Simulation summary

Task: estimate the RPBE on rescaled r2SCAN geometries result for Pt$_{2}$Si (space group I4/mmm) (remark: not checked against measurements).
Answer: bulk ballistic conductance per area at 300 K (along [1-10]) 0.533 ×10¹⁵ S/m²

Q: What does PBEsol + non-self-consistent spin-orbit coupling on rescaled r2SCAN geometries give for NZr (space group Fm$\bar{3}$m) (remark: not checked against measurements)?
A: The bulk ballistic conductance per area at 300 K (along [10-1]) is 1.14 ×10¹⁵ S/m².